Computed values

## BaCu2O2 [I41/amd], +3% (110) biaxial strain, out-of-plane dimension fixed
HSEsol results
calculated lowest direct bandgap: 2.797 eV

## GdSc2ZnN [P4/mmm]
HSE06 results
DOS near EF (about ±0.2 eV): 0.458 states/eV per atom
spin polarisation near the Fermi level: -33.20 %
Voigt–Reuss–Hill shear modulus: 65.52 GPa
Young's modulus (Voigt–Reuss–Hill average): 160.8 GPa
C11: 167.9 GPa
C12: 90.44 GPa

## Li2TeF6 [P-31c]
r²SCAN results
mean atomic volume: 11.6 Å³ per atom

## In5AlAs3Sb3 [Amm2]
r²SCAN results
formation energy: -0.05 eV atom⁻¹

## Ti2W5 [Fmmm], -2.25% isotropic strain within the (001) plane
r²SCAN results
DOS near EF (about ±0.2 eV): 0.856 states/eV per atom
elastic strain energy: 25.10 meV per atom
average in-plane stress (tensile positive): -11.13 GPa

## LaNiO6Br [P312], ↑↑↓ spin order
PBEsol results
magnetization M: 0.07 μB per atom

## Pt2Pd3Ni3 [Pmmm]
EAM (force field) results
lowest ω_opt(Γ) (< 0 if imaginary): 85.45 cm^-1

## CaCd2SSe2 [Imm2]
r²SCAN results
CBM effective mass: 0.19 mₑ

## MgSnO2 [I4mm]
rev-vdW-DF2 results
harmonic mean of the directional hole effective masses: 0.956 mₑ
Voigt–Reuss–Hill shear modulus: 23.16 GPa
Young's modulus (Voigt–Reuss–Hill average): 61.93 GPa
C11: 108.3 GPa
C12: 99.41 GPa

## Rb2LaReN4 [I-4]
HSE06 results
calculated lowest direct bandgap: 2.957 eV

## MgHg2S3 [P-3m1]
LAK results
remark: doubtful: it includes the strain energy of another functional's geometry
formation energy: -0.39 eV atom⁻¹

## SrPtO3 [P6322], on the lattice of CaPtO3
HSE06 results
mean nearest-neighbor separation: 2.078 Å
Sr-site bond length averaged over the 6 nearest neighbours: 2.417 Å